- tetragonal TaFePtPd intermetallic (space group I-4m2, No. 119), (001)-plane biaxial strain: -2%: EAM (force field) (remark: doubtful: it relaxed to a cell whose proportions differ from the given one's by over 8%) energy relative to the unstrained cell 3.984 meV/atom, mean in-plane stress, positive in tension -2.297 GPa
- tetragonal silver tin antimonide (Ag4SnSb) (space group P4/mmm, No. 123), (110)-plane biaxial strain: +1.5%: OFR2 (remark: doubtful) energy relative to the unstrained cell 2.536 meV/atom
- β-cristobalite SiO2 (space group I-42d), +1.6% biaxial strain in the (001) plane: r²SCAN energy relative to the unstrained cell 0.442 meV/atom, mean in-plane stress, positive in tension 0.653 GPa
- 2H-copper(I) aluminate, -4.5% axial strain along [1-100] at fixed cross-section: GGA-PBEsol energy relative to the unstrained cell 22.00 meV/atom, uniaxial stress, positive in tension -15.42 GPa
- trigonal rubidium mercury scandium fluoride (RbHgScF6) (space group P312, No. 149), -2.4% [11-20] uniaxial strain: vdW-DF-C09 energy relative to the unstrained cell 0.736 meV/atom, uniaxial stress, positive in tension -0.523 GPa
- triclinic ZnGa2STe2Se (space group P1, No. 1), (100)-plane biaxial strain: -1.6%: PET-MAD-S 1.6 (machine-learned potential) energy relative to the unstrained cell 3.392 meV/atom, mean in-plane stress, positive in tension -1.287 GPa
- trigonal ordered AlP0.5Sb0.5 (space group P3m1, No. 156), (0001)-plane biaxial strain: +1%: PET-OMAD-S (machine-learned potential) energy relative to the unstrained cell 1.880 meV/atom, mean in-plane stress, positive in tension 1.224 GPa
- orthorhombic Cd2HgZnSe3S (space group Pmm2, No. 25), (001)-plane biaxial strain: -2.4%: Stillinger-Weber (force field) energy relative to the unstrained cell 8.966 meV/atom, mean in-plane stress, positive in tension -2.395 GPa